{"formula": "GaGeP", "sg": "Pmn21, No. 31", "case": "gap: HSE06, wavelength: 589, thickness: 500", "xc": "r²SCAN with independent particles and HSE06's gap, at long wavelengths", "zero-frequency IPA refractive index n(0)": 3.31, "static birefringence Δn (IPA)": 0.045}
{"formula": "Rb2TeI4Cl2", "sg": "I4/mmm", "case": "gap: HSE06, wavelength: 589, thickness: 500", "xc": "r²SCAN with independent particles and HSE06's gap, at long wavelengths", "zero-frequency IPA refractive index n(0)": 2.29, "static birefringence Δn (IPA)": 0.411}
{"formula": "AlSnSbO6", "sg": "P312", "case": "gap: HSE06, wavelength: 589, thickness: 500", "xc": "r²SCAN with independent particles and HSE06's gap, at long wavelengths", "zero-frequency IPA refractive index n(0)": 1.91, "static birefringence Δn (IPA)": 0.054}
{"formula": "B6CLi", "sg": "Amm2, No. 38", "case": "gap: G0W0, wavelength: 1550, thickness: 500", "xc": "r²SCAN with independent particles and G0W0's gap, at long wavelengths", "zero-frequency IPA refractive index n(0)": 2.57, "static birefringence Δn (IPA)": 0.318}
{"formula": "lithium hexafluoroniobate (LiNbF6)", "sg": "Fm-3m, No. 225", "case": "gap: own, wavelength: 589, thickness: 500", "xc": "r²SCAN with independent particles and r²SCAN's gap, at long wavelengths", "zero-frequency IPA refractive index n(0)": 1.54, "static birefringence Δn (IPA)": 0.000}
{"formula": "AsISe", "sg": "Pmn21, No. 31", "case": "gap: own, wavelength: 589, thickness: 500", "xc": "r²SCAN with independent particles and r²SCAN's gap, at long wavelengths", "zero-frequency IPA refractive index n(0)": 3.57, "static birefringence Δn (IPA)": 0.421}
{"formula": "AsLaLi3Sb", "sg": "P2/m, No. 10", "case": "gap: G0W0, wavelength: 1064, thickness: 500", "xc": "r²SCAN with independent particles and G0W0's gap, at long wavelengths", "zero-frequency IPA refractive index n(0)": 3.37, "static birefringence Δn (IPA)": 0.071}
{"formula": "B2KO6Sb", "sg": "R-3, No. 148", "case": "gap: HSE06, wavelength: 589, thickness: 500", "xc": "r²SCAN with independent particles and HSE06's gap, at long wavelengths", "zero-frequency IPA refractive index n(0)": 1.65, "static birefringence Δn (IPA)": 0.084}
{"formula": "BMo2O12Sb3", "sg": "P1, No. 1", "case": "gap: G0W0, wavelength: 589, thickness: 500", "xc": "r²SCAN with independent particles and G0W0's gap, at long wavelengths", "zero-frequency IPA refractive index n(0)": 2.05, "static birefringence Δn (IPA)": 0.106}
{"formula": "CaHF", "sg": "Pnma", "case": "gap: HSE06, wavelength: 589, thickness: 500", "xc": "r²SCAN+rVV10 with independent particles and HSE06's gap, at long wavelengths", "zero-frequency IPA refractive index n(0)": 1.70, "static birefringence Δn (IPA)": 0.012}
{"formula": "Re2Se3S", "sg": "P-1", "case": "gap: HSE06, wavelength: 589, thickness: 500", "xc": "r²SCAN+rVV10 with independent particles and HSE06's gap, at long wavelengths", "zero-frequency IPA refractive index n(0)": 3.45, "static birefringence Δn (IPA)": 0.726}
{"formula": "BCa2ClN2", "sg": "R-3m, No. 166", "case": "gap: own, wavelength: 589, thickness: 500", "xc": "r²SCAN with independent particles and r²SCAN's gap, at long wavelengths", "zero-frequency IPA refractive index n(0)": 1.90, "static birefringence Δn (IPA)": 0.163}